DFT results

Within r²SCAN+rVV10, a C atom (bonded to H, O and 2 C) of intact adsorbed AlMe2(OiPr) on bare Ge(100) in the p(2×2) buckled-dimer reconstruction (0.78 nm⁻² coverage) is found to have a bond length C-H of 1.10 Å, a bond length C-O of 1.46 Å, a bond length C-C of 1.51 Å and a height above the adsorbate-free surface's top heavy atom of 1.8 Å. Within rev-vdW-DF2//r²SCAN+rVV10, the reaction O-GaMe2* + OH → O-GaMe(OH)* + Me (ligand's substitution by a radical; following O-H* + GaMe3 → O-GaMe2* + CH4; the grafted Ga is bonded to one O and one OH of the surface) on hydroxylated β-Ga₂O₃ substrate, (010) face, OH site density 5.8 nm^-2 (terminal) and 5.8 nm^-2 (bridging) (1.37 nm² supercell) (remark: not checked against measurements) is found to have a reaction energy (from the separated reactants to the separated products) of -1.66 eV, a reaction energy (from the separated reactants to the separated products, at the best site found) of -2.18 eV, a reaction energy (from the separated reactants to the adsorbed products, before desorption) of -1.77 eV and a desorption energy of the gaseous product of 0.11 eV. The reaction CCl4(g) → CCl3* + Cl* (dissociative adsorption) at the two atoms of one dimer (bare As and bare As) on clean GaAs(001) with the c(4×4)β reconstruction (mid-block dimer, 1.28 nm² periodic cell) was studied in HSE06-D3(BJ)//r²SCAN+rVV10 (remark: not checked against measurements), where its adsorption energy before reaction (negative if bound) equals -0.55 eV and its reaction energy (from the separated reactants to the product) equals -0.25 eV. Within rev-vdW-DF2, surface reaction Al(CH₃)₂Cl₂* → Al(CH₃)Cl₂* + CH₃* over Al-terminated D0_23-ZrAl₃(110) (remark: the saddle is mainly another motion than the bond's breaking; further bonds break past the saddle) is found to have a Al-C distance in the transition state (breaking bond) of 1.96 Å, a magnitude of the transition state's imaginary frequency (rigid slab) of 63 cm-1, a net Bader charge on the adsorbate in the transition state of -1.01 e and a zero-point correction to the forward barrier of -0.01 eV. Within harmonic transition-state theory on RPBE//rev-vdW-DF2, the reaction CHNH2* → CHNH* + H* on Al-terminated Ni2Al3(10-11) is found to have a log10 of the forward rate constant in s⁻¹ (200 °C) of 2.9, a log10 of the forward rate constant in s⁻¹ (300 °C) of 4.7, a log10 of the forward rate constant in s⁻¹ (400 °C) of 6.0 and a log10 of the backward rate constant in s⁻¹ (300 °C, per site at unit coverages) of -1.9. the reaction RuCp2* → Ru(cyclo[CCHCHCHCH])(Cp)* + H* on Al/Ru-terminated RuAl(110) was studied in rev-vdW-DF2 (remark: this method missed its lab check), where its activation barrier from the adsorbed reactant equals 0.25 eV and its energy of the transition state relative to the gas-phase reactant equals -0.61 eV. Si₂H₆/acac-covered CoSi₂(111) (Si-terminated, 3.4 acac/nm²) (1.49 nm² cell, acac: acetylacetonate) was studied in rev-vdW-DF2 (remark: the layer has a lower arrangement that the search missed), where its net Bader charge on the adsorbate equals 0.00 e, its work function change on adsorption equals 0.06 eV and its highest harmonic wavenumber of the adsorbate equals 2180 cm-1. a 5-atom Al cluster on the hydroxylated m-HfO₂ (-111) surface, with terminal and bridging OH coverages of 2.3 and 2.3 nm⁻² (lowest-energy geometry found, no chemical reaction with the support) was studied in rev-vdW-DF2 (remark: the same calculation in r2SCAN+rVV10 missed its lab check; rests on an intact structure that is metastable against reacting with the surface), where its energy to split into adsorbed clusters of 3 and 2 atoms equals 1.27 eV.